First-principles data

When the gas-phase dissociative electron attachment e⁻ + TaCl3(NH2) → TaCl3⁻ + NH2 is calculated with CCSD(T)//ωB97X-D3(BJ) (remark: not checked against measurements; a ground state's spin is unsure), the 0 K thermochemical limit for the reaction is 2.70 eV. We ran r²SCAN ΔSCF on an In atom (neighbours O at 2.11, 2.17, 2.18 and 2.27 Å; H at 1.81 Å; nearest metal Zn at 3.00 Å; 1.81 Å from the defect) at an O vacancy holding two H (charge 0; as two H on metals; the missing O was bonded to 4 In; nearest metals In at 2.1 Å, In at 2.3 Å, In at 2.3 Å, In at 2.5 Å and Zn at 3.5 Å) in a-InGaZnO<sub>4</sub> (low density, 5.53 g/cc) (remark: not checked against measurements; a learned potential made the glass; the structure isn't a minimum in HSE06) and found that its core-electron binding energy shift ΔCEBE of In 3d from the In mean in the defect-free film is 0.07 eV. When a surface Zn atom (bonded to 3 O, and to O of the adsorbate; 1.4 Å below the adsorbate-free surface's top heavy atom) beside the adsorbed product of the step O-GaEt2* + H2O → O-GaEt(OH)* + C2H6 (earlier: GaEt3 binds at O-H and loses Et as C2H6) on hydroxylated (0001) surface of wurtzite ZnO with 5.6 bridging OH groups per nm² (coverage 0.92 per nm²) is calculated with r²SCAN ΔSCF on r²SCAN+rVV10 geometries (remark: its lab check passed, but had no case like this; the slab has an unscreened polarization field; the product may have lower forms), the final-state (screening) contribution to the Zn 2p3/2 binding energy shift from the substrate line is 0.16 eV. We ran r2SCAN meta-GGA on a free-standing 0.43 nm thick (110) film of Mo3Si (Pm-3n) (5 atomic layers, both faces Si-terminated) and found that its geometry-optimised interlayer separation (layers 1 and 2 from the top) is 0.507 Å, its geometry-optimised interlayer separation (layers 2 and 3 from the top) is 0.955 Å and its geometry-optimised interlayer separation (layers 3 and 4 from the top) is 0.955 Å. We ran r²SCAN ΔSCF on r²SCAN+rVV10 geometries on a Ru atom (in C10H9Ru; bonded to 8 C, and to 2 Al and 2 Ru of the surface) of reacted RuCp2 (split into C10H9Ru (on Al and Ru) and H (on Ru)) on clean RuAl(110) (coverage 1.00 per nm²) (remark: its lab check passed, but had no case like this; other products may be lower; less sure for a transition metal in a compound) and found that its Ru 3d5/2 relative binding energy (substrate line set to zero) is 1.39 eV, its initial-state part of BE(Ru 3d5/2) − BE(substrate Ru 3d5/2) is 1.21 eV and its final-state (screening) contribution to the Ru 3d5/2 binding energy shift from the substrate line is 0.18 eV. We ran transition-state theory on ωB97M-V//r²SCAN+rVV10 on the reaction [C11H19O2]* + Mo(CO)6 → [C11H19O2]Mo(CO)5* + CO at a full inhibitor layer of 2,2,6,6-tetramethyl-3,5-heptanedione (enol) (bound by Hthd + OH* → C11H19O2* + H2O; 1.8 per nm²) on non-crystalline Al<sub>2</sub>O<sub>3</sub> with 7.2 surface OH groups per square nanometer (1.11 nm² cell, gas at 10 Pa) (remark: not checked against measurements; one patch of a glass that a learned potential made; the slab has a lower form; with estimated vibrations) and found that its activation energy of the reaction from the adsorbed state, from the local Arrhenius slope at 250 °C is 1.94 eV, its decadic logarithm of the rate coefficient in s⁻¹ for reaction out of the adsorbed state at 250 °C is -6.4, its log10 of the backward rate constant (s⁻¹) at 250 °C is 6.5 and its log10 of the fraction of impinging molecules that react at 250 °C is -19.5. When Al(CH<sub>3</sub>)F<sub>2</sub>* on Al-terminated Al<sub>3</sub>Ti(110) is calculated with rev-vdW-DF2, the zero-point energy change on adsorption (ΔZPE) is 0 eV, the total net Bader charge summed over the adsorbate atoms is -1.01 e, the Δφ on adsorption at 1.4 nm² per adsorbate is 0.19 eV and the highest unscaled harmonic adsorbate frequency ω<sub>max</sub> is 2997 1/cm. We ran r2SCAN meta-GGA on C on O's site in monoclinic HfO2 (P21/c) (on the O site with 4 Hf neighbours at a mean 2.20 Å, net spin 1 μB at charge +1 and 0 μB at charge 0, in a metastable form at charge +1) (remark: one charge is never the lowest (negative U); the spin is unsure; such barriers missed their lab check, and real ones can be far lower) and found that its height of the crossing point above the initial-state minimum in the configuration coordinate diagram, electron capture at q = +1 is 0.48 eV and its nonradiative electron capture barrier in the Marcus approximation, charge state +1 before capture is 0.40 eV. When thermal ALD of PtSi on Si-terminated PtSi(011) (axes b < a < c) from Pt(CH3)3Cp, then Si2H6 (doses: 10 Pa for 2 s then 100 Pa for 10 s, with 5 s purges) is calculated with a mean-field microkinetic model on optB88-vdW//rev-vdW-DF2 (worse than guessing on published processes) (remark: this model missed its lab check; the model has no sink for the precursor's carbon, so any that stays limits growth; saturation is unsure, as dense layers rebuild the surface; no growth of PtSi, with solid SiC favoured; that may be false, as this functional puts deposition too far uphill), the net Pt deposition per ALD cycle at 100 °C is 0.00 atoms/nm², the net Si deposition per ALD cycle at 100 °C is 0.00 atoms/nm², the net Pt deposition per ALD cycle at 200 °C is 0.00 atoms/nm² and the net Si deposition per ALD cycle at 200 °C is 0.00 atoms/nm². When the reaction AlBr* + 2 F* → Al vacancy + AlF2Br(g) at a top Al atom (originally bonded to 4 F and 2 O) on AlOF (amorphous) (in a rebuilt form of the surface, 1.39 nm² cell) is calculated with rev-vdW-DF2//r²SCAN+rVV10 (remark: not checked against measurements; one site of one small amorphous model), the etch product desorption energy is 4.65 eV. When chlorine abstraction from adsorbed Al(N(CH<sub>3</sub>)<sub>2</sub>)2Cl by the aluminum/rhodium-terminated (110) face of RhAl to leave Al(N(CH<sub>3</sub>)<sub>2</sub>)2 and Cl on the surface is calculated with harmonic transition-state theory on r²SCAN+rVV10//rev-vdW-DF2 (remark: the same calculation in rev-vdW-DF2 missed its lab check on barriers), the log10 k<sub>f</sub>(200 °C) in s⁻¹ is 9.0, the log10 k<sub>f</sub>(300 °C) in s⁻¹ is 9.9, the log10 k<sub>f</sub>(400 °C) in s⁻¹ is 10.5, the log10 of the reverse rate constant in s⁻¹ at 300 °C, per site at unit coverages is 10.3 and the log10 of the probability of reaction per surface impingement from the gas at 300 °C is 0.0. We ran RPBE on rescaled r²SCAN geometries on a free-standing (001) nanofilm (thickness 0.32 nm) of orthorhombic rhodium silicide (Pnma) (4 atomic layers, both faces Si-terminated and cut 0.93 Å above the next Rh layer, 300 K, current along [010]) (remark: not checked against measurements; the relaxation wasn't fully converged; functionals differ widely on its moments) and found that its ballistic conductance per unit width for a Fermi level shift of -0.2 eV is 4.01 G₀/nm, its ballistic conductance per unit width for a Fermi level shift of -0.1 eV is 4.17 G₀/nm, its ballistic conductance per unit width for a Fermi level shift of +0.1 eV is 4.56 G₀/nm and its ballistic conductance per unit width for a Fermi level shift of +0.2 eV is 4.28 G₀/nm. When wurtzite AlN with B on 8.33% of the cation sites, with the dopants filling whole columns along c (stress-free, Al44B4N48 cell) is calculated with DFT (PBEsol) (remark: the same calculation in r2SCAN+rVV10 missed its lab check), the squared thickness-mode coupling factor k_t² is 7.3 %. When the gas-phase dissociation 1-C4H8 → CH3CH2CHCH + H (parent molecule: 1-butene) is calculated with r²SCAN-D4//ωB97X-D3(BJ) (remark: not checked against measurements), the 0 K bond dissociation energy is 4.49 eV. We ran PBEsol on r²SCAN+rVV10 geometries on the 6-cation-layer brookite TiO<sub>2</sub>(100) slab in vacuum (indexed on a 9.2 × 5.4 × 5.1 Å cell, with 1 NH3 taken up on each face per 28 Å² cell) (remark: not checked against measurements; these methods wrongly put other TiO2 phases below rutile) and found that its E<sub>rel</sub> (refs. bulk P42/mnm rutile and free NH<sub>3</sub>, 0 K) is 25.3 meV per cation and its bulk energy of the corresponding polymorph with respect to rutile (P42/mnm) is -41.9 meV per cation. We ran B2GP-PLYP-D3(BJ)//ωB97X-D3(BJ) on the gas-phase ion-pair formation e⁻ + MnO3Cl → MnO3⁺ (rearranged) + Cl⁻ + e⁻ (remark: not checked against measurements; the double hybrid and the other functionals disagree) and found that its 0 K thermochemical limit for the reaction is 14.30 eV.